Formula & Case & Theory & Remark & ¹⁷O C_Q [MHz] & Electric field gradient asymmetry parameter \\
\hline
amorphous InGaZnO4 (cooled at 270 K/ps) & O atom (bonded to 1 In and 2 Ga; to 2 In and 2 Ga without the defect; 3.65 Å from the defect) at interstitial H (charge +1; as a hydroxyl; nearest metals Zn at 2.4 Å, In at 2.6 Å, Ga at 2.6 Å, In at 2.8 Å and In at 2.9 Å) & r²SCAN & such values missed their lab check; a learned potential made the glass & 3.64 & 0.46 \\